| Formula | Space group | Case | Theory | Surface energy [J/m2] |
|---|---|---|---|---|
| monoclinic Ir2LaBa3O9 (001) | C2/c | terminated by a half layer of BaO over O | DFT-r2SCAN | 1.00 |